AM05 gives the (010) surface of Cd3O2S in Cc (11.3 Å film) (remark: doubtful: it includes the strain energy of another functional's geometry) a surface energy per unit area of 0.56 J m⁻². r²SCAN gives the point defect In_Zr in WC-type ZrTe (site fraction 1/18) a mean density of states in a window of roughly ±0.4 eV centred on EF of 0.314 states/eV per atom.